Computed values

LDA gives high-temperature clinoenstatite (MgSiO₃) (C2/c, #15) an E − E(Pbcn) of 0.920 meV/atom.

rigid-ion Morse (force field) predicts that anatase (TiO₂) has an E − E(Pbcn) of 11.59 meV/atom.